First-principles data

tetragonal AsGa [#136], +3.6% biaxial strain in the (001) plane, other dimensions held by evGW0@r2SCAN => theoretical band-gap energy 0.91 eV; vs measured: unstrained AsGa (phase not stated): band gap = 1.5 eV (onset of fitted square-root DOS curve after zero-loss subtraction, EELS)